Computed values

- W2MoCrC4 (Cm): WC atomic volume 10 Å^3/atom
- Ag3Hg (Pm-3m, cubic), on the lattice of Ti3Hg: DFT-PBEsol bulk modulus K 137 GPa
- In2GaP2As (Imm2, orthorhombic), +1.5% biaxial strain in the (001) plane: PBE+D3 atomic volume 26 Å^3/atom
- In4Ga3As7 (R3m, rhombohedral), -2% biaxial strain in the (0001) plane: DFT-PBEsol unit-cell parameter a 4.093 angstrom, unit-cell edge length c 72.65 angstrom, ρ_calc 5.637 g/cm^3, mean distance to the closest neighbouring atom 2.507 angstrom, min. As–1NN distance 2.443 angstrom, first-shell As bond distance (max.) 2.630 angstrom
- anatase titanium dioxide (I4_1/amd, tetragonal), at 4.5 GPa: DFT-PBE lowest zone-centre optic mode frequency (negative when imaginary) 134.8 cm-1, orientationally averaged electronic relative permittivity ε_r,∞ 6.690, n_∞ (orientational average) 2.587, Δn (n_e − n_o) -0.117 [measured: TiO2 (anatase, I41/amd) at ambient pressure: electronic permittivity = 6.25 (at 600 nm), refractive index = 2.55 (powder), size of the birefringence = 0.073 (at 589 nm, uniaxial negative)]
- WO3 (Pm-3m), -1% biaxial strain in the (001) plane: DFT-r2SCAN (remark: doubtful) hole effective mass m_h* harmonically averaged over directions 1.634 m0
- L12 ScPd3 (Pm-3m, cubic): DFT-r2SCAN lowest zone-centre optic mode frequency (negative when imaginary) 133.6 cm-1
- alphaII-vanadyl phosphate: DFT-PBEsol ρ_calc 3.354 g/cm^3, mean distance to the closest neighbouring atom 1.551 angstrom, unit-cell parameter a 6.044 angstrom, unit-cell edge length c 4.388 angstrom, minimum pair distance r_min around V sites 1.588 angstrom [measured: a = 6.2 Å (α)]
- HfCl3 (hafnium trichloride) (P6_3/mcm, hexagonal), at 1.5 GPa: r2SCAN+D3(BJ) ΔV/V -7.116 %
- Sc2AlIn3N6 (C2/m, monoclinic), +3.38% shear strain between [100] and [010]: DFT-r2SCAN electron effective mass 0.23 m0
- Sr2NbTiO6 (P4/mmm, tetragonal), +4.5% biaxial strain in the (001) plane: PET-OMAD-S (machine-learned potential) atomic volume 13 Å^3/atom
- ZrHf3O8 (P2/m, monoclinic), on the lattice of ZrTi3O8: HSE03 theoretical band gap 5.6 eV
- SnGeSi2N4 (I-4): revTPSS density of states within about 0.2 eV of the Fermi energy 0.135 states/eV per atom
- Ti3Ta3Ru4Cu2 (P-3m1), +2.4% biaxial strain in the (0001) plane: DFT-PBE atomic volume 16 Å^3/atom
- SiGe7 (Pmm2, orthorhombic), +2.25% shear strain between [100] and [010]: HSEsol theoretical band gap 0.6 eV
- Ag3Cu3Sn2 (Pmm2), -1% biaxial strain in the (001) plane: DFT-PBEsol (remark: doubtful) strain-induced change in total energy 1.278 meV/atom
- Al3As2Sb (C222, orthorhombic): DFT-PBE hole effective mass m_h* harmonically averaged over directions 0.208 m0, energy per atom referenced to the I-4m2 atomic arrangement -0.560 meV/atom
- Sn2OF2 (C2/m, monoclinic): DFT-HSE06 theoretical minimum direct band gap 3.460 eV
- InBN2 (P3m1), at 4 GPa: DFT-PBE atomic volume 11 Å^3/atom
- AlInGa6As8 (I-42m, tetragonal), -0.5% uniaxial strain along [100]: HSE06@PBE theoretical band gap 1.5 eV
- Hg2Zn2SeTe3 (Pm), -2% biaxial strain in the (001) plane: DFT-PBE unit-cell parameter a 7.567 angstrom, unit-cell parameter b 4.360 angstrom, unit-cell edge length c 15.01 angstrom, ρ_calc 6.761 g/cm^3, mean distance to the closest neighbouring atom 2.642 angstrom, min. Zn–1NN distance 2.477 angstrom
- TiIrSi2 (P21/m), +1.5% uniaxial strain along [001]: DFT-PBEsol atomic volume 14 Å^3/atom
- CuZnO2 (P-6m2, hexagonal): DFT-PBEsol (remark: doubtful) magnetic moment per atom 0.0 μB per atom
- Ga4Te2SeS (P3m1, trigonal): PET-OMat-S+D3(BJ) (machine-learned potential) bulk modulus K 28 GPa
- Pb3S2Se (P-3m1, trigonal), +1.6% biaxial strain in the (0001) plane: DFT-PBE (remark: doubtful: the gap is so narrow that the bands may be crossed or inverted) theoretical minimum direct band gap 0.214 eV
- Cd2SeTe (P3m1, trigonal): bond-order (force field) atomic volume 31 Å^3/atom
- ScTaO4 (scandium tantalate) (P2_1, monoclinic): MS2 (remark: doubtful: it includes the strain energy of another functional's geometry) E_f -3.3 eV per atom
- Pb2Si (Imm2), +1.5% uniaxial strain along [100]: DFT-r2SCAN unit-cell parameter a 4.569 angstrom, unit-cell parameter b 13.65 angstrom, unit-cell edge length c 6.494 angstrom, ρ_calc 7.256 g/cm^3, mean distance to the closest neighbouring atom 2.740 angstrom, min. Pb–1NN distance 2.690 angstrom
- GeBi2Sb2Te7 (P-3m1, trigonal), -4.5% uniaxial strain along [11-20], other dimensions held: rev-vdW-DF2 mean distance to the closest neighbouring atom 3.013 angstrom, min. Sb–1NN distance 2.985 angstrom, first-shell Sb bond distance (max.) 3.179 angstrom
- Al3P2As (P3m1, trigonal), on the lattice of Ga3P2As: revPBE theoretical minimum direct band gap 2.514 eV
- HfZrN2 (P4/mmm, tetragonal): DFT-PBE density of states within about 0.2 eV of the Fermi energy 0.313 states/eV per atom, mean carrier speed at the Fermi energy 10.10 10⁵ m/s
- Cd3HgS3Se (P3m1, trigonal): DFT-PBE bulk modulus K 50 GPa